DFT results

compound, space group, functional, remark, mixing energy relative to Cd2ZnSTe2 and Cd2ZnSeTe2 in the Imm2 structure [meV per atom]
Cd4Zn2SeSTe4, C2, PBE+D3+U, doubtful: it includes the strain energy of another functional's geometry, -0.624